{"formula": "Co(0001) (clean surface)", "case": "Cl atom (bonded to 3 Co of the surface) of reacted MoCl5 (split into Cl4Mo (on Co) and Cl (on Co)), surface concentration Γ = 1.19 nm⁻²", "xc": "r²SCAN+rVV10", "remark": "other products may be lower", "length of the shortest bond from chlorine to surface cobalt [Å]": 2.28, "largest Cl(adsorbate)–Co(surface) bond distance [Å]": 2.40, "vertical distance above the highest heavy atom of the adsorbate-free surface [Å]": 1.9}